Simulation summary

Task: estimate the r2SCAN on r2SCAN+rVV10 geometries result for an F atom (bonded to Ta of the surface; F-surface Ta 1.88 Å) of reacted hexafluorobutadiene (split into C4F2 (on N and Ta) and 4 × F (on Ta)) on clean c-TaN(100) with a distorted structure (surface concentration Γ = 0.65 nm⁻²) (remark: the thin slab distorts; the surface is metastable, as it has a lower form; other products may be lower).
Answer: Bader charge of F (ground state) -0.66 e, Bader charge of F (with the core hole, counting its charge) 0.01 e and adsorbate's gain of Bader electrons with the core hole (which overstates the charge transfer) 0.45

Task: estimate the PBEsol on r2SCAN+rVV10 geometries result for P in place of N at the 180° domain wall on (21-30) in wurtzite AlN (an IDB* with a kink every 2½ cells, whose step moves those kinks, charge 0, one defect per 82 Å² of wall) (remark: not checked against measurements).
Answer: size of its energy difference between the two domains 0.000 eV

Q: What does RPBE give for interstitial B at the Si-terminated CoSi2(111)/N-terminated WC-type TaN(0001) coincidence interface (solute coverage 1 atom per 0.86 nm², 7:12 coincidence cell, 10.9° rotation, TaN strained -2.2% and -2.2%) (remark: the same calculation in r2SCAN missed its lab check; an idealized interface, with no sites tried inside the TaN; a lower structure may exist; the clean interface may be only metastable; the conductor would break within itself first; the fracture surfaces are metastable)?
A: The Rice-Wang change in the work of separation per solute atom (negative if embrittling) (solute on the TaN fracture surface) is -0.98 eV.

Task: estimate the HSE06 on r2SCAN geometries result for an O atom (bonded to 1 In and 2 Zn at 1.85 to 2.03 Å) in amorphous InGaZnO4 with a low mass density of 5.53 g cm⁻³ (pristine, quenched model 4) (remark: such values missed their lab check; a learned potential made the glass).
Answer: quadrupole coupling C_Q of ¹⁷O 5.22 MHz